| formula | system | functional | remark | result |
|---|---|---|---|---|
| (111) face of bare iridium | ordered monolayer of the alkyne C6H10 (R-C≡CH → RCC* + ½ H2, R = butyl), 5.24 molecules/nm², 1 per cell | BEEF-vdW on rev-vdW-DF2 geometries | this kind of calculation missed its lab check; such changes were mostly too negative | coating-induced work function change -2.46 eV |
| adsorbate-free AlN(10-10) | ordered monolayer of the sulfonic acid C4H10O3S (R-SO3H → RSO3* + H*, R = butyl, H* on a surface anion), 2.59 molecules/nm², 2 per cell | r²SCAN+rVV10 on rev-vdW-DF2 geometries | this kind of calculation missed its lab check; such changes were mostly too negative | surface-dipole contribution to the work function change on coating (vacuum-level step, no band bending) -0.34 eV |